## As1 Nd1 O1 Zn1 (space group No. 186)
r²SCAN results
ρ: 6.58 g cm⁻³
decomposition energy ΔEd (compound minus competing phases): 73 meV atom⁻¹

## Ba2Sc2O5 (space group P4/mmm), (210) surface
r²SCAN results
surface energy σ: 0.9 J m⁻²

## Ge1 Sn2 Y3 Zr2 (space group No. 63), (100) face
r²SCAN results
surface energy σ: 1.4 J m⁻²

## Au6 Hf11 N6 (space group No. 63), (010) face
r²SCAN results
remark: on the Hf side of (010), with the saddle 0.91 eV below the gas
r2SCAN activation energy for H2O dissociation from the gas phase: 0.00 eV